| compound | space group | case | method | remark | result |
|---|---|---|---|---|---|
| cubic AlLaO3 | Pm-3m | +1.6% (001) biaxial strain | PBE | - | energy relative to the unstrained structure 6.351 meV per atom; mean in-plane normal stress in the tension-positive convention 5.397 GPa |
| In3ScBi2Sb2Te12 | - | two-dimensional crystal, ε_biax = -1.5% in plane | MACE-MPA-0 (machine-learned potential) | - | energy relative to the unstrained structure 3.148 meV per atom; average in-plane stress (tensile positive) -1.080 N/m |
| tetragonal BiInCuZr | P4/nmm | +2% (001) biaxial strain | MACE-MPA-0 (machine-learned potential) | - | energy relative to the unstrained structure 6.177 meV per atom; mean in-plane normal stress in the tension-positive convention 2.090 GPa |
| GeSi2O6 | C222 | +1% uniaxial strain along [010] | CHGNet 0.3.0 (machine-learned potential) | - | energy relative to the unstrained structure 0.374 meV per atom; uniaxial stress σ (positive in tension) 0.771 GPa |
| orthorhombic ZrHf3O8 | Amm2 | +2% axial strain in the [001] direction | MACE-MPA-0 (machine-learned potential) | - | energy relative to the unstrained structure 3.404 meV per atom; uniaxial stress σ (positive in tension) 4.618 GPa |
| SnS2 | - | two-dimensional crystal, ε_biax = +3% in plane | PET-MAD-S 1.6 (machine-learned potential) | - | energy relative to the unstrained structure 20.50 meV per atom; average in-plane stress (tensile positive) 2.650 N/m |
| cubic Cu3N | Pm-3m | -1.2% axial strain in the [001] direction | AM05 | - | energy relative to the unstrained structure 1.540 meV per atom; uniaxial stress σ (positive in tension) -3.215 GPa |
| cubic PbZrBa2O6 | Fm-3m | -1% (111) biaxial strain | PBEsol | - | energy relative to the unstrained structure 2.675 meV per atom; mean in-plane normal stress in the tension-positive convention -2.618 GPa |
| orthorhombic SnPt2Si | Pmn2_1 | -2% (001) biaxial strain | r2SCAN | doubtful | energy relative to the unstrained structure 10.75 meV per atom |
| hexagonal MoVN2 | P-6m2 | +1% axial strain in the [11-20] direction | MACE-MPA-0 (machine-learned potential) | - | energy relative to the unstrained structure 1.115 meV per atom; uniaxial stress σ (positive in tension) 3.800 GPa |
| trigonal GaInSb2 | P3m1 | -2% (10-10) biaxial strain | LDA | - | energy relative to the unstrained structure 8.025 meV per atom; mean in-plane normal stress in the tension-positive convention -2.111 GPa |
| spinel Co3O4 | - | -3% (001) biaxial strain | PET-OMat-S (machine-learned potential) | - | energy relative to the unstrained structure 12.36 meV per atom; mean in-plane normal stress in the tension-positive convention -6.986 GPa |
| monoclinic Ni2Co3Si10 | C2/m | -1% axial strain in the [010] direction | GFN1-xTB (tight binding) | - | energy relative to the unstrained structure 0.392 meV per atom; uniaxial stress σ (positive in tension) -0.994 GPa |
| orthorhombic FeB | Pnma | -3% axial strain in the [100] direction | CHGNet 0.3.0 (machine-learned potential) | - | energy relative to the unstrained structure 2.716 meV per atom; uniaxial stress σ (positive in tension) -3.519 GPa |
| tetragonal Ge3Si | P-4m2 | -1% (100) biaxial strain | PBEsol | - | energy relative to the unstrained structure 2.444 meV per atom; mean in-plane normal stress in the tension-positive convention -1.759 GPa |
| CdZn3O4 | Amm2 | +0.5% biaxial strain in the (001) plane | PBE | - | energy relative to the unstrained structure 0.151 meV per atom; mean in-plane normal stress in the tension-positive convention 0.399 GPa |
| Cd2SeS | Pmn21 | +0.5% biaxial strain in the (001) plane | revPBE | - | energy relative to the unstrained structure 0.187 meV per atom; mean in-plane normal stress in the tension-positive convention 0.202 GPa |
| trigonal Al3P2As | P3m1 | +0.5% axial strain in the [0001] direction | PBEsol | - | energy relative to the unstrained structure 0.225 meV per atom; uniaxial stress σ (positive in tension) 0.730 GPa |
| Bi3SbSTe5 | P1 | +2.25% shear strain between [010] and [100] | PBE+D3(BJ) | doubtful: it relaxed to a cell whose proportions differ from the given one's by over 8% | energy relative to the unstrained structure 1.413 meV per atom; shear stress τ 0.626 GPa |
| HfZr2GeO8 | I-4 | +1% biaxial strain in the (001) plane, other dimensions held | MACE-MPA-0 (machine-learned potential) | - | energy relative to the unstrained structure 3.729 meV per atom; mean in-plane normal stress in the tension-positive convention 5.209 GPa |
| tetragonal AlInSb2 | P-4m2 | -1.5% (001) biaxial strain | MACE-MPA-0 (machine-learned potential) | - | energy relative to the unstrained structure 2.588 meV per atom; mean in-plane normal stress in the tension-positive convention -0.852 GPa |
| GaAl2As3 | I-4m2 | -1% biaxial strain in the (001) plane | PBE | - | energy relative to the unstrained structure 1.666 meV per atom; mean in-plane normal stress in the tension-positive convention -1.108 GPa |
| tetragonal Al4PSbAs2 | I-4 | +1.6% (001) biaxial strain | GFN1-xTB (tight binding) | - | energy relative to the unstrained structure 2.658 meV per atom; mean in-plane normal stress in the tension-positive convention 1.161 GPa |
| InP | - | +1.5% (001) biaxial strain | PBE+D3(BJ) | - | energy relative to the unstrained structure 2.958 meV per atom; mean in-plane normal stress in the tension-positive convention 1.209 GPa |
| hexagonal SiGe | P-6m2 | -2% axial strain in the [11-20] direction | Tersoff (force field) | - | energy relative to the unstrained structure 3.870 meV per atom; uniaxial stress σ (positive in tension) -2.878 GPa |
| C15 Co2Ti | Fd-3m | -1.5% axial strain in the [001] direction | optB88-vdW | doubtful: it includes the strain energy of another functional's geometry | energy relative to the unstrained structure 3.966 meV per atom |
| MoWS4 | - | two-dimensional crystal, uniaxial strain ε_yy = -2%, y in-plane and ⊥ shortest lattice vector | Stillinger-Weber (force field) | - | energy relative to the unstrained structure 3.898 meV per atom; uniaxial stress (tension positive) -2.249 N/m |
| YScGaN3 | P3m1 | -3% biaxial strain in the (0001) plane | PBE | - | energy relative to the unstrained structure 29.92 meV per atom; mean in-plane normal stress in the tension-positive convention -13.82 GPa |
| rhombohedral Zn3Cd2S3Se2 | R3m | -0.8% (0001) biaxial strain | SevenNet-0 (machine-learned potential) | - | energy relative to the unstrained structure 0.988 meV per atom; mean in-plane normal stress in the tension-positive convention -0.832 GPa |
| orthorhombic TiCaO3 | Pnma | +1% axial strain in the [001] direction | WC | - | energy relative to the unstrained structure 0.840 meV per atom; uniaxial stress σ (positive in tension) 2.432 GPa |
| tetragonal TiHfO4 | I-4m2 | uniaxial strain ∥ [001]: +2%, transverse dimensions constant | PBEsol | - | energy relative to the unstrained structure 3.018 meV per atom; uniaxial stress σ (positive in tension) 4.253 GPa |
| MoWTe4 | - | two-dimensional crystal, -1% uniaxial strain along the shortest lattice vector | PBE | doubtful: it includes the strain energy of another functional's geometry | energy relative to the unstrained structure 3.581 meV per atom |